We ran r2SCAN on Ti₂W₂Rh (space group I4/mmm) and found that its total DOS at the Fermi energy calculated with SOC is 0.38 per eV per atom and its cohesive energy including spin-orbit coupling is 6.38 eV atom⁻¹.
We ran r2SCAN+rVV10 on CaAgBi₂ (space group P4/mmm) and found that its total DOS at the Fermi energy calculated with SOC is 0.38 per eV per atom.
When Y₂AuGa (space group Amm2) is calculated with r2SCAN, the total DOS at the Fermi energy calculated with SOC is 0.59 per eV per atom.
When La₂InTe (space group Pmmm) is calculated with r2SCAN+rVV10, the total DOS at the Fermi energy calculated with SOC is 0.69 per eV per atom.
We ran r2SCAN on CaPt3In2 (space group P6/mmm) and found that its total DOS at the Fermi energy calculated with SOC is 0.31 per eV per atom.
When Zn3Sn (space group P-1) is calculated with r2SCAN, the total DOS at the Fermi energy calculated with SOC is 0.25 per eV per atom.
When Sc₂Pd₅Sn (space group Pbam) is calculated with r2SCAN, the total DOS at the Fermi energy calculated with SOC is 0.60 per eV per atom.
We ran r2SCAN on UFeAs₂ (space group P4/nmm) and found that its total DOS at the Fermi energy calculated with SOC is 0.21 per eV per atom.
We ran r2SCAN+rVV10 on IrI2F2 (space group Cmmm) and found that its total DOS at the Fermi energy calculated with SOC is 0.29 per eV per atom.
We ran r2SCAN on MgPt (space group Pm3̄m) and found that its total DOS at the Fermi energy calculated with SOC is 0.47 per eV per atom and its cohesive energy including spin-orbit coupling is 4.27 eV atom⁻¹.
We ran r2SCAN on GdYbAg₂ (space group Fm3̄m) and found that its total DOS at the Fermi energy calculated with SOC is 1.44 per eV per atom.
When La₂Pd₂GeSb (space group P6̄m2) is calculated with r2SCAN, the total DOS at the Fermi energy calculated with SOC is 0.47 per eV per atom.